HSE06 gives O/Cu(111) at +10% strain a ΔE_ads(O, θ = 1/4 ML) of -1.39 eV, an adsorption energy of oxygen on increasing the coverage from 1/4 to 1/2 ML of -0.595 eV, an adsorption energy E_ads of the O added between 1/2 and 1 ML of 0.912 eV and a work function shift at 1/4 ML coverage of 0.62 eV.
HSE06 with spin–orbit coupling gives the B-doped a-Ti0.33(Si,Ge)0.67/Si0.5Ge0.5 contact (sample 1, dopant on Ge site 3 in plane 2, with 1 Ge and 3 Si neighbors) a segregation energy relative to the bulk of -0.26 eV and a change in electron Schottky barrier height of 0.557 eV.
r2SCAN (unrelaxed) gives the Sb-doped a-Ti0.50(Si,Ge)0.50/Si0.5Ge0.5 contact (sample 2, dopant on Ge site 3 in plane 4, with 1 Ge and 3 Si neighbors) a segregation energy relative to the bulk of -0.23 eV and a change in electron Schottky barrier height of -0.444 eV.
CCSD(T) at the basis limit predicts that SiO leaving H3Si-OSiF has an activation energy of 1.844 eV and an E(products) − E(reactants) of 1.752 eV.